The (110) surface of AuSc3O6 (P-1) was studied in r2SCAN+rVV10, where its surface formation energy equals 1.06 J/m2.
Within DFT (r2SCAN), the (10-17) surface of Fe6Co (R-3m) is found to have a surface formation energy of 2.58 J/m2.
Within r2SCAN+rVV10, a (111)-oriented Bi$_3$Se$_2$Br surface (#65) is found to have a surface formation energy of 0.11 J/m2.
Within DFT (r2SCAN), the (20$\bar{2}$1) face of Be (beryllium) (#194) is found to have a surface formation energy of 1.94 J/m2. Measurements on Be (hcp, P63/mmc) find a mean surface energy of 1 J/m².
a (100)-oriented Ga$_7$AlP$_8$ surface (#216) was studied in DFT (r2SCAN), where its surface formation energy equals 1.25 J/m2.
Within DFT (r2SCAN), the (110) face of LaN (lanthanum nitride) (#107) is found to have a surface formation energy of 0.65 J/m2.
a (010)-oriented K$_2$TeOF$_4$ surface (#63) was studied in r2SCAN+rVV10, where its surface formation energy equals 0.18 J/m2.
Within DFT (r2SCAN), the (210) surface of Ti5Si4 (P41212) is found to have a surface formation energy of 2.13 J/m2.
Within r2SCAN+U, the (210) surface of BaSrNiWO6 (F-43m) is found to have a surface formation energy of 1.22 J/m2.
a (01$\bar{1}$3)-oriented TiV$_3$C$_2$As$_2$ surface (#156) was studied in DFT (PBEsol), where its surface formation energy equals 2.03 J/m2.
The (112) face of LaVO$_4$ (lanthanum vanadate) (#88) was studied in DFT (r2SCAN), where its surface formation energy equals 0.84 J/m2.
Within DFT (r2SCAN), a (10$\bar{1}$3)-oriented WNiP$_2$ surface (#194) (spin polarisation off) is found to have a surface formation energy of 1.60 J/m2.
a (001)-oriented TlLaTe$_4$ surface (#125) was studied in DFT (r2SCAN) (remark: may be polar), where its surface formation energy equals 0.34 J/m2.
Within DFT (r2SCAN), the (102) surface of ThCr2Si2-type LaCo2Si2 (I4/mmm) is found to have a surface formation energy of 1.56 J/m2.
Within r2SCAN+rVV10, a (010)-oriented olivine-type magnesium thioaluminate surface is found to have a surface formation energy of 0.86 J/m2.
The (121) surface of GdY3Fe4O12 (Pm) was studied in DFT (r2SCAN), where its surface formation energy equals 1.29 J/m2.
Within r2SCAN+rVV10, a (120)-oriented PtSe surface (#84) is found to have a surface formation energy of 1.15 J/m2.
a (11$\bar{2}$1)-oriented SnGe$_4$O$_9$ surface (#150) was studied in DFT (r2SCAN), where its surface formation energy equals 0.55 J/m2.
Within DFT (r2SCAN), a (110)-oriented half-Heusler ScPtSb surface is found to have a surface formation energy of 1.35 J/m2.
a (11$\bar{1}$)-oriented Sr$_8$Zr$_7$WO$_{24}$ surface (#2) was studied in DFT (r2SCAN), where its surface formation energy equals 1.31 J/m2.
Within DFT (PBEsol), a (111)-oriented half-Heusler MgCuBi surface is found to have a surface formation energy of 0.88 J/m2.
a (111)-oriented ThTaN$_3$ surface (#62) was studied in DFT (r2SCAN), where its surface formation energy equals 0.79 J/m2.
Within DFT (r2SCAN), a (20$\bar{1}$)-oriented Ta$_{11}$NiSi$_{24}$ surface (#5) (spin polarisation off) is found to have a surface formation energy of 2.02 J/m2.
a (11$\bar{2}$2)-oriented NiAs-type CuSn surface (#194) was studied in DFT (r2SCAN), where its surface formation energy equals 0.78 J/m2.